First-principles data

r²SCAN run on Sr2Ga2Al2TeS7 (space group Cm) finished: shortest center-to-vertex distance in the S coordination polyhedron = 2.266 Å